Compound; Symmetry; Case; Functional; Remark; Net p spin on the atom (in its PAW sphere) [electrons]
monoclinic zirconia; -; (N(O) + Y(Zr)) complex, charge +3, spin 1/2, on the O site with 3 Zr at a mean 2.09 Å, about C1 symmetry, nucleus: N with 2 O at 1.34 to 1.36 Å and 2 Zr at 2.42 to 2.62 Å, part of the defect and with the most spin; DFT-HSE06; -; 0.471
wurtzite GaN; P63mc; In on Ga's site next to Li on Ga's site, charge -1, spin 1/2, about Cs symmetry, nucleus: Li with 4 N at 1.95 to 2.36 Å, part of the defect, 2.36 Å from the atom with the most spin; DFT-HSE06; -; 0.002
sapphire (alumina); -; (Hf(Al) + Zn(Al)) complex, charge +1, spin 1/2, about C1 symmetry, nucleus: O with 2 Al at 1.86 to 1.88 Å, 1 Hf at 2.09 Å and 1 Zn at 2.12 Å, 3.99 Å from the atom with the most spin; DFT-HSE06; HSE06, which gave the structure, may spread the hole too far; 0.093
monoclinic hafnium oxide; -; (Ba(Hf) + Ta(Hf)) complex, charge 0, spin 1/2, about C1 symmetry, nucleus: O with 2 Hf at 2.00 to 2.06 Å, 1 O at 2.04 Å and 1 Ba at 2.45 Å, 2.04 Å from the atom with the most spin; DFT-HSE06; this charge is never the stable one; 0.378
wurtzite AlN; P63mc; Li on Al's site next to interstitial H, charge +1, spin 1, about Cs symmetry, nucleus: N with 4 Al at 1.88 to 1.90 Å, 2.92 Å from the atom with the most spin, mean of 2 alike; DFT-HSE06; the ground state is unsure; 0.028
quartz-type germanium dioxide; -; (Hf(Ge) + P(Ge)) complex, charge 0, spin 1/2, about C1 symmetry, nucleus: O with 2 Ge at 1.73 to 1.79 Å, 1.79 Å from the atom with the most spin, the higher in isotropic coupling's size of 2 such; DFT-HSE06; this charge is never the stable one; 0.052
HfZrO4 (HZO); Pc, No. 7; (Al(Hf) + Y(Zr)) complex, polar orthorhombic phase, Hf and Zr in alternate (001) planes, charge -1, spin 1/2, about C1 symmetry, nucleus: O with 2 Hf at 2.02 to 2.22 Å and 1 Zr at 2.18 Å, 2.59 Å from the atom with the most spin; DFT-HSE06; this charge is never the stable one; 0.064